Computed values

α-cristobalite SiO2(101) with 4.9 single silanols per nm², band of the rock of CH3 bonded to C (mixed with the skeletal bend at O bonded to two Al and C; skeletal bend at Al bonded to C and three O; the 5th highest in wavenumber of 5 such; 3 modes per cell) at the reacting site after the step O-SiMe3* + [AlMe2(OiPr)]2 → O-Al2Me3(OiPr)2* + SiMe4 (earlier: SiMe3(NMe2) binds at O-H and loses NMe2 as HNMe2), 1.6 nm² cell by r2SCAN+rVV10 (remark: such values missed their lab check in r2SCAN+rVV10; the product may have lower forms; less sure, as it couples to atoms that were held) => harmonic wavenumber (intensity-weighted mean) 433 cm-1, harmonic wavenumber with D in place of H 383 cm-1
NH2/NH-terminated β-Si3N4(0001) (6.0 NH2 nm⁻², 6.0 NH nm⁻²), band of the Mo-N stretch of N bonded to Mo and Si (mixed with the twist of NH2 bonded to two Si; Si-N stretch of N bonded to Mo and Si; one mode per cell) at the reacting site after the step N-H* + MoCl5 → N-MoCl4* + HCl, 1.5 nm² supercell by rev-vdW-DF2 (remark: such values missed their lab check in r2SCAN+rVV10; other bonds also changed, which the equation doesn't show; the product may have lower forms) => harmonic wavenumber 1059 cm-1